First-principles data

A surface Al atom (bonded to 5 O; 2.4 Å below the adsorbate-free surface's top heavy atom) beside reacted AlMe3 (split into C2H6Al (on Al and O) and CH3 (on Al)) on bare amorphous Al2O3 (coverage 0.90 per nm²) was studied in r2SCAN ΔSCF on r2SCAN+rVV10 geometries (remark: its lab check passed, but had no case like this; one small patch, and a learned potential made the glass; its calibration, in a metal, may not carry over; other products may be lower), where its E_B(Al 2p3/2) (adsorbate-free surface E_vac = 0, calibrated to one experimental line) equals 80.01 eV.